Calculated properties

## ZrCo₂Si₂ in I4/mmm
r²SCAN results
energy below which phonons contribute half of the electrical resistivity at 77 K: 19 meV

## MgV8O20 in Pm
r2SCAN+U+rVV10 results
vibrational free energy F_vib at T = 50 K: 77 meV atom⁻¹
vibrational free energy F_vib at T = 100 K: 76 meV atom⁻¹
vibrational free energy F_vib at T = 200 K: 67 meV atom⁻¹
vibrational free energy F_vib at T = 298 K: 52 meV atom⁻¹
vibrational free energy F_vib at T = 600 K: -28 meV atom⁻¹
vibrational free energy F_vib at T = 1000 K: -189 meV atom⁻¹

## Ag₂CdSnSe₂S₂ in C2
r²SCAN results
isotropic average of the electronic dielectric tensor: 8.00
mean static relative permittivity ε_s: 11.1
mean polar phonon frequency: 25 meV
average phonon energy: 18 meV

## Ba₂ZnSbAs in P2₁/m
r2SCAN+rVV10 results
root-mean-square displacement of Ba along one axis at 298 K: 0.123 Å
root-mean-square displacement of Zn along one axis at 298 K: 0.123 Å
root-mean-square displacement of Sb along one axis at 298 K: 0.117 Å
root-mean-square displacement of As along one axis at 298 K: 0.115 Å

## BiCuSCl₂ in Cmcm
r2SCAN+SOC results
remark: The undoped crystal's own electrons and holes change the coefficient by 10 μV/K or more up to 10¹⁹ per cm³ at 600 K and up to 10²⁰ at 900 K, and the second set's often at heavier doping and lower temperature too. Those values, of which some even have their sign reversed, hang on the gap, and on giving electrons and holes the same relaxation time. r2SCAN usually makes a gap too narrow. HSE06 gives these bands a gap of 1.26 eV
S_undoped(300 K): -352 μV K⁻¹
S_undoped(600 K): -191 μV K⁻¹
S_undoped(900 K): -133 μV K⁻¹

## D0a NbPt₃, temperature: 300 K
r²SCAN results
remark: metallic, and in good metals electrons carry most of the heat; the lattice part leaves out scattering by electrons, so may be too high
lattice thermal conductivity (κ_l) along [100]: 4.8 W/mK
κ_L along b: 5.4 W/mK
lattice thermal conductivity along the c axis: 4.2 W/mK

## ordered Mg₀.₅Zn₀.₅Se in P3m1, p-type conduction
r2SCAN+SOC results
thermopower at 600 K for a doping level of 1e+18 cm⁻³: 636 μV K⁻¹
thermopower at 600 K for a doping level of 1e+19 cm⁻³: 439 μV K⁻¹
thermopower at 600 K for a doping level of 1e+20 cm⁻³: 250 μV K⁻¹
thermopower at 600 K for a doping level of 1e+21 cm⁻³: 97 μV K⁻¹

## ZnSn₂O₅ in Cmcm
r²SCAN results
remark: has imaginary modes
largest imaginary phonon frequency: -34 cm⁻¹
max. phonon frequency: 761 cm⁻¹